Calculated properties

| compound | system | method | Fermi level position above the valence band edge at 300 K [eV] | fraction of dopant charge compensated by intrinsic defects [%] |
|---|---|---|---|---|
| B3 BeTe | density: 18, kelvin: 300, masses: electron 1.07 hole 1.39 | the equilibrium of acceptors and holes | 0.12 | 0.0 |